crystal, space group, theory, bulk modulus B0 [GPa]
VB3, "C2/m, No. 12", PET-OMat-S (machine-learned potential), 257
Ca3Mg4La, P4/mmm, MACE-MPA-0 (machine-learned potential), 27
HfMo3S4Te2Se2, "Cm, No. 8", PET-MAD-S 1.6 (machine-learned potential), 55
IrAsTe, "Pmn2_1, No. 31", PBEsol, 148
Mg2Pb2SnS5, R-3m, PBEsol, 65
HgZn3STe3, Amm2, PBEsol, 52
Co3RuNi4Si4, "Pm, No. 6", r2SCAN, 208
InSeS, "Cm, No. 8", MACE-MPA-0+D3(BJ) (machine-learned potential), 30
CaPt2Au4, I4/mmm, r2SCAN, 145
Zr5Fe4Rh, "P4/mmm, No. 123", MACE-MPA-0 (machine-learned potential), 133
Ag2AsSe3, "Imm2, No. 44", PET-MAD-S 1.6 (machine-learned potential), 43
Mg3Zr4, P63/m, PET-OMAD-S (machine-learned potential), 67
MgYLuNi9, "R3m, No. 160", PBEsol, 157
Zr3GaO, "Cmcm, No. 63", SevenNet-0 (machine-learned potential), 145
Sc5PdNi4, P4/mmm, PBEsol, 120
ordered MnAl0.5Ga2.5, "C222, No. 21", r2SCAN, 71
NiBiTe, Pmn21, MACE-MPA-0 (machine-learned potential), 70
fluorite-type UN2, -, PBEsol, 275
SrCuMnGe2, "I-4m2, No. 119", PET-OMat-S (machine-learned potential), 64
YAsS4, "P-1, No. 2", PET-OMAD-S+D3(BJ) (machine-learned potential), 28
Ir8Ni3, "C2/m, No. 12", MACE-MPA-0 (machine-learned potential), 348
Be3ZnTeS3, "R3m, No. 160", optPBE-vdW, 73
Ni6In2N, "Fm-3m, No. 225", SevenNet-0 (machine-learned potential), 188
Gd3Ag3Si2Ge, P-62m, r2SCAN, 89
MnAl6Si2, "P-62m, No. 189", PBEsol, 104
ordered TaW0.5Mo0.5, "P4/mmm, No. 123", EAM (force field), 229
Ba3ZnNi2O6, "C2, No. 5", PBEsol, 94
Pb3GeSe4, "C2/m, No. 12", rVV10, 27
Ti2FePtSb2, "I-42d, No. 122", MACE-MPA-0 (machine-learned potential), 160
BaSr2TeS2, "Cc, No. 9", PBEsol, 43
Cd5HgTe6, "C2, No. 5", PBEsol, 41
Au3Cu3Ga, "P6_3/m, No. 176", PET-OMat-S (machine-learned potential), 129